| compound | case | functional | remark | result |
|---|---|---|---|---|
| clean (0001) face of beta-Si₃N₄ | etch step *NH2 + *NH → *N + NH3(g) (NH3 forming from NH2 and a neighbouring NH; once the site has reacted with 3 HBr), in-plane cell area of 1.50 nm² | HSE06-D3(BJ)//r2SCAN+rVV10 | the surface is metastable, as it has a lower form | calculated HOMO–LUMO gap of the thin slab at the transition state, including surface states 3.49 eV; calculated electronic gap of the thin product slab (surface states included, no gas-phase products present) 2.97 eV; highest occupied orbital energy ε_HOMO of the slab relative to E_vac (post-step, any volatile product removed) -6.86 eV; E_LUMO of the reacted slab (E_vac = 0, any gas product removed) -3.89 eV |
| α-cristobalite SiO₂(101) surface with 4.9 single silanol groups/nm² | reaction Ga-O-H* + TiCl4 → Ga-O-TiCl3* + HCl (next cycle's ligand exchange; following O-H* + GaMe3 → O-GaMe2* + CH4 and then O-GaMe2* + H2O → O-GaMe(OH)* + CH4 and then O-GaMe(OH)* + H2O → O-Ga(OH)2* + CH4; the grafted Ga is bonded to one O and one OH of the surface), simulation cell of area 1.63 nm² | HSE06-D3(BJ)//r2SCAN+rVV10 | the starting surface has a lower form | calculated band gap of the thin slab before the reaction step (surface states included) 7.14 eV; highest occupied orbital energy E_HOMO of the unreacted slab (vacuum level at zero) -8.66 eV; E_LUMO − E_vac of the slab before reaction -1.53 eV; calculated HOMO–LUMO gap of the thin slab at the TS (including surface states) 4.13 eV; calculated final-state band gap Eg of the thin slab (with surface states, without any gas-phase product) 5.40 eV; position of the slab's highest filled level on the vacuum scale following the reaction and release of any volatile product -9.19 eV |